First-principles data

- CaPtPdGa2 (I-4m2), Al substituting for Ga, 1 in 10: BEEF-vdW DOS near E_F (about ±0.4 eV) 0.500 states/eV per atom
- Ba3In4Ge2 (C2/m, no. 12): DFT-PBEsol Debye temperature from elastic wave velocities 184.8 K
- NaAgV2O4F4 (P2/c, no. 13), Zr atom occupying a vanadium lattice site (Zr_V), 1/8 substitution: DFT-r2SCAN total spin magnetic moment of the cell 1 μ_B, largest local spin magnetic moment μ_spin 0.263 μ_B
- SnSb2Te4 (R-3m, no. 166): DFT-HSE06 calculated largest eigenvalue gap in the neighborhood of the Fermi level 0.400 eV, calculated energy separation between the highest filled and lowest empty states 0.400 eV